Computed values

Task: estimate the rev-vdW-DF2 result for adsorbed RuH2(PF3)4 splitting into adsorbed RuH2(PF3)3 and adsorbed PF3 on the Al-terminated (100) facet of RuAl, precovered with 1.9 CH3CH(CH2)CH3 nm⁻² (surface cell area 1.61 nm²) (remark: further bonds break past the saddle).
Answer: length of the breaking Ru-P bond in the transition state 2.61 Å, ν_imag of the transition state (magnitude, slab frozen) 142 cm^-1, total net Bader charge of the adsorbed species in the TS geometry -1.00 e and zero-point energy contribution to the forward activation barrier -0.10 eV

Task: estimate the rev-vdW-DF2 result for the reaction Ru(PF3)2* → Ru(PF3)* + PF3* on the Ru/Si termination of CsCl-type RuSi(110) precovered by Si at 14.4 per nm² (surface cell area 0.97 nm²) (remark: the barrier may be too high, as the path starts above the reactants' lowest state; the surface itself rearranges).
Answer: length of the breaking Ru-P bond in the transition state 3.30 Å, ν_imag of the transition state (magnitude, slab frozen) 58 cm^-1, total net Bader charge of the adsorbed species in the TS geometry -1.04 e and zero-point energy contribution to the forward activation barrier -0.05 eV